crystal & symmetry & case & theory & remark & result \\
\hline
CoNiAlAs & Pmc21 & (010) face, slab thickness = 11.4 Å & LDA & - & surface energy 2.41 J/m2 \\
layered LiCoO2 & R-3m & (11-20) surface, 4.2 Å film & optB86b-vdW & doubtful: it includes the strain energy of another functional's geometry & surface energy 2.49 J/m2 \\
D019 Mg0.25Cd0.75 & - & Pb incorporated on the Cd sublattice, 1-in-18 replacement & PET-MAD-S 1.6 (machine-learned potential) & doubtful: it relaxed to a cell whose proportions differ from the given one's by over 8% & substitution energy 0.46 eV \\
YPb3 & Pm-3m & (111) face, slab thickness = 17.0 Å & PBE & - & surface energy 0.42 J/m2 \\
chalcopyrite CuInSe2 & I-42d & (110) surface, 6.2 Å film & PBE & - & surface energy 0.30 J/m2 \\
Fe2Co2Ni & C2/m & (001) face, slab thickness = 10.9 Å & PBE & - & surface energy 2.55 J/m2 \\
Ba2Sr2MoRuO8 & Amm2 & - & PET-OMat-S (machine-learned potential) & - & volume 15.1 Å³/atom \\
ordered Hf0.5Zr0.5O2 & I-4m2 & (100) face, slab thickness = 6.0 Å & PBE & - & surface energy 0.93 J/m2 \\